When gaseous SnMeF3 (name: trifluoro(methyl)tin) is calculated with binary-encounter-Bethe (BEB) theory on G0W0 levels//ωB97X-D3(BJ) (remark: not checked against measurements), the σ_ion (total, electron impact, 15 eV) is 0.140 Å², the σ_ion (total, electron impact, 20 eV) is 1.82 Å², the σ_ion (total, electron impact, 30 eV) is 4.86 Å², the σ_ion (total, electron impact, 50 eV) is 7.91 Å², the σ_ion (total, electron impact, 70 eV) is 9.01 Å² and the σ_ion (total, electron impact, 100 eV) is 9.34 Å².
We ran binary-encounter-Bethe (BEB) theory on Hartree-Fock orbitals with an ωB97M-V threshold on gaseous NiHF (name: fluorohydridonickel) (remark: not checked against measurements; its ionization threshold is unsure) and found that its σ_ion (total, electron impact, 15 eV) is 0.351 Å².